Simulation summary

DD-r2SCAN gives the Fe_Ti defect in anatase TiO2 (net spin 5 μB at charge -1 and 4 μB at charge -2) a transition level above valence band (-1/-2) of 3.92 eV and a transition level below conduction band (-1/-2) of 0.05 eV.
HSE06 on r2SCAN geometries gives an O atom (bonded to 3 In; 2.68 Å from the defect) at interstitial H (charge -1; as H on metal; nearest metals In at 1.8 Å, In at 2.1 Å, In at 2.3 Å, In at 2.8 Å and In at 3.5 Å) in amorphous In-Ga oxide (In:Ga = 3:1) (remark: such values missed their lab check; a learned potential made the glass; usually not the lowest form at this charge; the sign means little, as η is near 1) a quadrupole coupling C_Q of ¹⁷O of -1.94 MHz.
PBEsol on HSE06 geometries predicts that the Te_O defect in monoclinic HfO2 (charge -1, spin 1/2, on the O site with 3 Hf at a mean 2.08 Å, about C1 symmetry, nucleus: Hf with 7 O at 2.04 to 2.28 Å, 3.03 Å from the atom with the most spin) has a net spin on the atom (in its Voronoi cell) of 0.155 electrons.
r²SCAN predicts that a pair of substitutional nickel (replacing ruthenium) and interstitial oxygen atoms in Ru (#194) (96-site supercell, 3.11 Å apart, sharing 2 host neighbours, O beside 4 Ru) (remark: not checked against measurements) has a binding energy (positive if they attract) of 0.074 eV.
transition-state theory with Eckart tunneling on PW6B95-D3(BJ)//ωB97X-D3(BJ) predicts that the reaction of Pt(CH3)(NH2)(CO)2 with NH3 to form Pt(NH2)2(CO)2 and CH4 in the gas phase (remark: the same calculation in ωB97M-V missed its lab check on rates) has a log10 of the rate constant in cm³ molecule⁻¹ s⁻¹ (100 °C, high-pressure limit) of -42.5, a log10 of the rate constant in cm³ molecule⁻¹ s⁻¹ (200 °C, high-pressure limit) of -36.5, a log10 of the rate constant in cm³ molecule⁻¹ s⁻¹ (300 °C, high-pressure limit) of -32.5 and a log10 of the rate constant in cm³ molecule⁻¹ s⁻¹ (400 °C, high-pressure limit) of -29.6.
PBEsol ΔSCF on r2SCAN+rVV10 geometries gives a C atom (in C6MoO5; bonded to O and Mo; C-O 1.18 Å, C-Mo 2.02 Å) of reacted Mo(CO)6 (split into C6MoO5 (on Si and Ti) and O (on Si and Ti)) on bare C54-phase TiSi2(001) (coverage 0.64 per nm²) (remark: not checked against measurements; the thin slab distorts; the surface is metastable, as it has a lower form; other products may be lower) a core-level C 1s binding-energy shift (relative to C bonded to O and Mo in gaseous hexacarbonylmolybdenum, after adding the adsorbate-free surface's work function) of -3.24 eV.
r2SCAN+rVV10 predicts that wurtzite AlN with Y on 8.33% of the cation sites ((0001) film at 0% biaxial strain, one quasi-random Al44Y4N48 cell, uniform polarization reversal through the layered hexagonal structure) has a volume per cation site (at the transition state) of 19.61 Å³, a c/a ratio (at the transition state) of 1.427 and a theoretical band gap (at the transition state) of 3.1 eV.
PBEsol (partly with r2SCAN force constants) + T-matrix predicts that the W_C defect in 4H-SiC (#186) (4H polytype, hexagonal (h) C site, charge +2, W relaxed off the site, like an interstitial beside a vacancy) (remark: not checked against measurements; the defect's scattering is probably a little low; a charged defect's resonance can depend on the cell's size; from a small supercell, whose images affect the defect strongly) has a lowest resonant phonon-scattering frequency (sharp or broad, from the scattering phase shifts) of 2.3 THz.
LAK on r2SCAN geometries gives an O atom (bonded to 3 In and 1 Zn at 1.96 to 2.18 Å) in amorphous indium gallium zinc oxide with an atomic ratio of In:Ga:Zn = 3:1:1 (defect-free, quenched sample 7) (remark: such values missed their lab check; a learned potential made the glass) a quadrupole coupling C_Q of ¹⁷O of 1.35 MHz.
GGA-PBEsol gives O migration along the Ti-terminated Ir(111)/TiN(111) coincidence interface (matched at 16:13 surface cells, rotated by 13.9°, TiN strained by 0.8% and 0.8%) (remark: the same calculation in r2SCAN missed its lab check; an idealized interface; metastable, as the host can rebuild around the defect) an activation energy including any defect formation (along [-101]) of 1.47 eV, an activation energy including any defect formation (along [1-21]) of 1.47 eV, an activation energy in the easiest direction minus the bulk's of -1.18 eV and an activation energy in the easiest direction minus the bulk's, plus the segregation energy of -4.47 eV.
r2SCAN with half a core hole gives an O atom (neighbours Ga at 1.86 Å (which has 4 O), Ga at 1.89 Å (4 O), Ga at 1.98 Å (3 O); 3.29 Å from the defect) at an O vacancy (charge 0; the missing O was bonded to 2 In, 1 Ga and 1 Zn; nearest metals In at 1.7 Å, Ga at 1.8 Å, In at 2.7 Å, Zn at 2.7 Å and Ga at 3.6 Å) in amorphous indium gallium zinc oxide with an atomic ratio of In:Ga:Zn = 3:1:2 (1 eV broadening, energy scale calibrated to ZnO's measured peak) (remark: such values missed their lab check; a learned potential made the glass) an onset of the O K-edge absorption (where the cross-section reaches 0.25 Mb) of 532.40 eV, a centroid of the O K-edge absorption (over 528 to 548 eV) of 538.84 eV, a peak energy of the O K-edge absorption (1st of 2 peaks) of 535.4 eV and a peak energy of the O K-edge absorption (2nd of 2 peaks) of 539.0 eV.
r2SCAN ΔSCF gives an O atom (bonded to 1 Si at 1.68 Å and 2 Hf at 2.06 to 2.17 Å; bonded to the added Si; 3.9 Å into the monoclinic HfO2(010) from the electrode's outer plane) at Si on Hf's site (3.2 Å into the monoclinic HfO2(010) from the electrode's outer plane) in a stack of m-HfO2(010) between Pt(111) electrodes (remark: atoms' shifts narrowly missed their lab check; one small model of the interface; atoms move off their sites) a core-level O 1s binding-energy shift (relative to the same atom without the defect) of 1.02 eV.
transition-state theory with Eckart tunneling on PW6B95-D3(BJ)//ωB97X-D3(BJ) gives the gas-phase protolysis Rh(Me-amd)(CO)2 + CH3SH → Rh(CH3S)(CO)2 + HMe-amd (HMe-amd: N,N'-dimethylacetamidine, Me-amd: N,N'-dimethylacetamidinate) (remark: the same calculation in ωB97M-V missed its lab check on rates) a log10 of the rate constant in cm³ molecule⁻¹ s⁻¹ (100 °C, high-pressure limit) of -18.1, a log10 of the rate constant in cm³ molecule⁻¹ s⁻¹ (200 °C, high-pressure limit) of -17.4, a log10 of the rate constant in cm³ molecule⁻¹ s⁻¹ (300 °C, high-pressure limit) of -16.9 and a log10 of the rate constant in cm³ molecule⁻¹ s⁻¹ (400 °C, high-pressure limit) of -16.6.
LAK on r2SCAN geometries gives an O atom (bonded to 1 In, 1 Ga and 2 Zn; 3.96 Å from the defect) at interstitial H (charge -1; as a hydroxyl; nearest metals Ga at 2.6 Å, Ga at 2.7 Å, In at 2.9 Å, Ga at 3.0 Å and Ga at 3.4 Å) in amorphous InGaZnO4 (remark: such values missed their lab check; a learned potential made the glass; metals trap two of the electrons, and in HSE06 such forms are almost never as stable as charge +1; includes a lasting rearrangement of the glass) a quadrupole coupling C_Q of ¹⁷O of 3.50 MHz.
LAK on r2SCAN geometries gives an O atom (bonded to 1 Ga and 2 Zn; 2.73 Å from the defect) at an O vacancy (charge +2; the missing O was bonded to 2 Ga and 1 Zn; nearest metals Ga at 2.3 Å, Zn at 2.4 Å, Ga at 2.6 Å, Ga at 3.5 Å and Ga at 3.6 Å) in amorphous indium gallium zinc oxide with an atomic ratio of In:Ga:Zn = 1:4:1 (remark: such values missed their lab check; a learned potential made the glass) a quadrupole coupling C_Q of ¹⁷O of 4.80 MHz.
rev-vdW-DF2 gives the band of the antisymmetric N-H stretch of hydrogen-bonded NH2 bonded to Si (one mode per cell) at the reacting site after the step N-H* + Hf(NMe2)4 → N-Hf(NMe2)3* + HNMe2 on amorphous Si3N4 with 4.3 NH2 and 4.3 NH per nm² (1.2 nm² cell) (remark: one small patch, and a learned potential made the glass; the product may have lower forms) a mean length of the stretching bonds of 1.018 Å.
RPBE//rev-vdW-DF2 gives the reaction Mo(PhMe)2* + O* → Mo(cyclo[C(CH2)CHCHCHCHCH])(PhMe)* + OH* on Mo(110) precovered with 9.1 O per nm² (1.75 nm² cell) (remark: the barrier may be too high, as the path starts above the reactants' lowest state; it binds differently on the clean surface; the clean surface's cell may differ in width) an energy of the transition state less that on the clean surface, both relative to the gas of 1.73 eV.
transition-state theory on RPBE predicts that a single Nb adatom at an A step (with a square microfacet) of Ni(111) (remark: the same calculation in r2SCAN+rVV10 missed its lab check on barriers; the adatom is metastable, as it's lower once it enters or rearranges the surface) has a rate per path of hopping along the step's foot (25 °C) of 1e+06 s⁻¹, a rate per path of hopping along the step's foot (100 °C) of 2.1e+07 s⁻¹, a rate per path of hopping along the step's foot (250 °C) of 6.3e+08 s⁻¹ and a rate per path of hopping along the step's foot (400 °C) of 4.2e+09 s⁻¹.
GGA-PBEsol predicts that a vanadium dopant on an Al site in α-Al2O3 (neutral, 2 unpaired electrons) (remark: sensitive to a small gap between the defect's levels) has an on-site force constant of V (softest direction) of 23.0 eV/Å², an on-site force constant of V (intermediate direction) of 25.1 eV/Å² and an on-site force constant of V (stiffest direction) of 25.1 eV/Å².
rev-vdW-DF2 predicts that the band of the C-C stretch of CH bonded to two C and Hf (mixed with the rock of CH3 bonded to N; the lower in wavenumber of 2 such; one mode per cell) at the reacting site before the step O-Hf(C5H5)(NMe2)2* → O-HfH(C5H5)(NMe2)* + MeN=CH2 (earlier: HfCp(NMe2)3 binds at O-H and loses NMe2 as HNMe2) on hydroxylated (101) face of α-cristobalite SiO2 with 4.9 OH nm⁻² present as single silanols (1.6 nm² cell) has a mean length of the stretching bonds of 1.421 Å.
harmonic transition-state theory on rev-vdW-DF2 gives the elementary step *WO2Cl2 + *Si(CH3)3 → *WO2Cl + *SiCl(CH3)3 on the W(110) surface (remark: this method missed its lab check on barriers; a pose with a barely broken bond is lower; an earlier saddle may be higher) a log10 of the forward rate constant in s⁻¹ (200 °C, per site at unit coverages) of -4.2, a log10 of the forward rate constant in s⁻¹ (300 °C, per site at unit coverages) of -0.9 and a log10 of the forward rate constant in s⁻¹ (400 °C, per site at unit coverages) of 1.4.
a mean-field microkinetic model on RPBE//rev-vdW-DF2 (worse than guessing on published processes) gives thermal ALD of CuAl on Al/Cu-terminated η2-CuAl(001) (axes b < c < a) from [Cu(iPr-amd)]2, then AlH(CH3)2 (doses: 10 Pa for 2 s then 100 Pa for 10 s, with 5 s purges, iPr-amd: N,N'-diisopropylacetamidinate) (remark: this model missed its lab check; growth from the precursor alone may be false; the precursor already loosens a ligand as it lands; the model has no sink for the precursor's carbon, so any that stays limits growth; the cycles deposit an excess of the co-reactant's metal, off the film's composition, with solid Al4C3 favoured; the co-reactant alone keeps depositing its own metal; not yet steady) a net Al growth per cycle (200 °C) of 7200 atoms/nm² and a net Cu growth per cycle (200 °C) of 0.82 atoms/nm².
RPBE//rev-vdW-DF2 gives CuI* → Cu* + I*, θ-CuAl2(001), Al-terminated, 6.8 CH3·nm⁻² pre-adsorbed (1.46 nm² cell) (remark: the surface itself rearranges; the layer rearranges into a higher form than its reference, and a lower one may exist; no saddle, as the path falls straight to the products) an energy of the proposed path's top above the adsorbed reactant of 0.39 eV and an energy of the proposed path's top relative to the gas-phase reactant of -1.43 eV.
r²SCAN predicts that the Pd_Hf defect in HfZrO4 (#65) (remark: the spin is unsure) has a local moment on the Pd atom (charge -2, in its PAW sphere) of 1.39 μB and a local moment on the Pd atom (charge -3, in its PAW sphere) of 0.79 μB.